Compound, Symmetry, Case, Theory, Result
Cd2HgS4Zn, P-42m, -, HSE, lowest optical phonon at the zone centre (negative if imaginary) 41.70 cm⁻¹
2H-CuO2Y, P63/mmc, biaxially strained by -1% in the (0001) plane, GGA-PBEsol, lowest optical phonon at the zone centre (negative if imaginary) 37.61 cm⁻¹; mean electronic relative permittivity 5.094; long-wavelength refractive index (mean over directions) 2.257; birefringence (extraordinary less ordinary index) -0.129
Pt2S4Se2Sn, P3m1, "uniaxially strained by +3% along [1-100], zero transverse strain", HSE06+D3(BJ), lowest optical phonon at the zone centre (negative if imaginary) 27.00 cm⁻¹
Mo2Si3Ti, Amm2, -, SevenNet-l3i5 (machine-learned potential), lowest optical phonon at the zone centre (negative if imaginary) -82.50 cm⁻¹